Crystal  Case  Theory  Remark  per-cell infrared absorption intensity for light polarized normal to the surface [km/mol]
α-cristobalite SiO$_2$(101) slab bearing 4.9 single silanols (≡Si-OH) per square nanometer of surface  band of the Si-O stretch of O bonded to Hf and Si (mixed with the Hf-O stretch of O bonded to Hf and Si; one mode per cell) at the reacting site before the step Hf-O-H* + GaMe3 → Hf-O-GaMe2* + CH4 (earlier: HfCl4 binds at O-H and loses Cl as HCl, then H2O replaces the grafted group's Cl with OH, releasing HCl (three times)), 1.6 nm² supercell  rev-vdW-DF2  not checked against measurements  360